First-principles data

Task: estimate the rev-vdW-DF2 result for RuCl₃* on Al-terminated RuAl(100) (remark: this method missed its lab check on binding energies; a bond is so stretched that an adsorbate may be little more than its pieces; some starts fell apart, so it may be short-lived).
Answer: harmonic free energy of adsorption at 10 Pa (200 °C) -4.49 eV, harmonic free energy of adsorption at 10 Pa (300 °C) -4.20 eV and harmonic free energy of adsorption at 10 Pa (400 °C) -3.92 eV

Task: estimate the HSE06-D3(BJ)//r²SCAN+rVV10 result for the reaction [C4H9S]* + HfCl4 → Cl* + [C4H9S]HfCl3 at a full inhibitor layer of butanethiol (bound by BuSH + OH* → C4H9S* + H2O; 5.6 per nm²), less one molecule per cell, on Cu native-oxide surrogate, Cu₂O(100) with 5.6 bridging OH per square nanometer (1.43 nm² cell) (remark: not checked against measurements; from a constrained structure, not a true saddle; the true top may be higher).
Answer: transition-state energy (relative to the separated reactants) 1.62 eV and activation barrier (from the adsorbed state) 2.11 eV

Task: estimate the r²SCAN+rVV10 result for the anatase polymorph of TiO₂ doped substitutionally with 1 Y (for Ti) and interstitially with 1 H per 16 formula units (lowest arrangement found, stress-free) (remark: this method missed its lab check; the rutile cell can't hold a distortion that may lower it; these methods wrongly put other TiO2 phases below rutile).
Answer: energy relative to the rutile phase 8.3 meV per formula unit

Task: estimate the HSE06-D3(BJ)//r²SCAN+rVV10 result for the reaction Cu* + 2 HCOOH(g) → Cu vacancy holding 2 H + Cu(HCOO)2(g) at a top Cu atom (originally bonded to 3 O) on unpassivated CuO(111) surface (1.39 nm² cell) (remark: r2SCAN+rVV10 missed its lab check on which materials etch; another spin state is close in energy; r2SCAN+rVV10 distorts this crystal's cell).
Answer: overall reaction energy per atom removed -0.06 eV

Task: estimate the ωB97X-D3(BJ) result for an intermediate formed when AlH(CH₃)₂ undergoes gas-phase ligand exchange with Zn(C₂H₅)₂ to yield Al(C₂H₅)(CH₃)₂ and ZnH(C₂H₅) (singlet, with both the old and the new bonds).
Answer: Zn-H distance (bond that the reaction forms) 1.67 Å and Zn-H Mayer bond order (bond that the reaction forms) 0.64

Q: What does PBE0-D3(BJ)//ωB97X-D3(BJ) give for the gas-phase electron-impact dissociative ionization e + GaH(NH₃) → Ga(NH₃)⁺ + H + 2e (remark: not checked against measurements)?
A: The thermochemical threshold energy at 0 K is 7.73 eV.

Q: What does DFT (r2SCAN) give for an In atom (neighbours O at 2.09, 2.09, 2.16, 2.18 and 2.28 Å; nearest metal In at 3.36 Å; 2.5 Å from the defect) at an O vacancy (charge +2; the missing O was bonded to 3 In; nearest metals In at 2.3 Å, In at 2.3 Å, In at 2.5 Å, In at 3.1 Å and In at 3.2 Å) in amorphous indium gallium zinc oxide with an atomic ratio of In:Ga:Zn = 10:1:1 (remark: not checked against measurements; a learned potential made the glass; without the cell's charged background, about 0.2 eV higher per unit of positive charge; with the core hole its sign may differ)?
A: The initial-state In 1s binding-energy shift (relative to its element's mean in the defect-free film) is 0.55 eV and the initial-state In 1s binding-energy shift (relative to the same atom without the defect) is 0.28 eV.

Q: What does ωB97M-V//ωB97X-D3(BJ) give for the gas-phase dissociative electron attachment e⁻ + tBuCOOH → (CH3)3CCO⁻ + OH (parent molecule: pivalic acid) (remark: not checked against measurements)?
A: The thermochemical threshold energy at 0 K is 4.12 eV.